{"formula": "(1 0 1) tetragonal AgCu9 surface", "sg": "P4/m", "case": "12.2 Å film", "xc": "PBEsol+D3", "remark": "doubtful", "D(E) averaged from about 0.2 eV below to about 0.2 eV above EF [states/eV per atom]": 0.289}